Computed values

We ran r2SCAN+rVV10 on GaN(101̄0) with one OH on each top Ga and one H on each top N, after 1.0 OH per nm² are replaced by F (surface unit cell of 0.99 nm²) (remark: from a provisional projection) and found that its mean F-Ga ICOHP for added F bonded to 1 Ga is -6.71 eV and its mean BO(F–Ga) by ICOBI, added F bonded to 1 Ga is 0.61.